Pt4CoAl5 in P4/mmm; DFT (PBEsol) (remark: without LO-TO splitting); highest-frequency Γ mode without LO–TO splitting: 396 cm^-1
NbPd3Pt5 in Imm2; MACE-MPA-0 (machine-learned potential) (remark: without LO-TO splitting); highest-frequency Γ mode without LO–TO splitting: 191 cm^-1